r2SCAN meta-GGA predicts that FeGaN2 [Pna21] has a magnetic moment of 0.00 μB per atom.

r2SCAN meta-GGA gives TaZrPbTlO6 [No. 31] a magnetic moment of 0.00 μB per atom.

r2SCAN meta-GGA gives Ca6MgZrIr [P4/nmm] a magnetic moment of 0.00 μB per atom.

r2SCAN meta-GGA predicts that ordered ScGa0.5Al2.5 [No. 123] has a magnetic moment of 0.00 μB per atom.

r2SCAN+rVV10 predicts that tetraphosphorus hexasulfide [No. 216] has a magnetic moment of 0.00 μB per atom.

HSE06 hybrid DFT predicts that MgAu2O4 [I41/a] has a magnetic moment of 0.00 μB per atom.

r2SCAN meta-GGA gives Al4CuO8H3 [No. 166] a magnetic moment of 0.00 μB per atom.

r2SCAN+rVV10 predicts that CaSeO3 [Pnma] has a magnetic moment of 0.00 μB per atom.

r2SCAN+rVV10 gives AlGe2Si2As [No. 44] a magnetic moment of 0.00 μB per atom.

r2SCAN meta-GGA predicts that AlGaTc2Ge2 [No. 99] has a magnetic moment of 0.00 μB per atom.

r2SCAN+rVV10 gives BeSnTe2 [P3m1] a magnetic moment of 0.00 μB per atom.

HSE06 hybrid DFT predicts that diamond cubic silicon [No. 227] has a magnetic moment of 0.00 μB per atom.

r2SCAN+rVV10 predicts that Mg(XeF2)2(BF4)2 [Fdd2] has a magnetic moment of 0.00 μB per atom.

r2SCAN meta-GGA predicts that orthorhombic Cu8GeS6 has a magnetic moment of 0.00 μB per atom.

r2SCAN meta-GGA gives Ta3Y2LaO12 [No. 15] a magnetic moment of 0.00 μB per atom.

r2SCAN+rVV10 predicts that Zr4AsN4Br2 [No. 166] has a magnetic moment of 0.00 μB per atom.